4H-SiC, sulfur–titanium defect pair (S_C–Ti_Si), 4H polytype, charge 0, spin 1, on the quasi-cubic site of C and the quasi-cubic site of Si, about C3v symmetry, nucleus: C with 3 Si at 1.81 to 1.83 Å and 1 Ti at 2.06 Å, 2.06 Å from the atom with the most spin, mean of 3 alike | r²SCAN on HSE06 geometries | ∫(ρ↑ − ρ↓) dV over the atom's Voronoi cell 0.036 electrons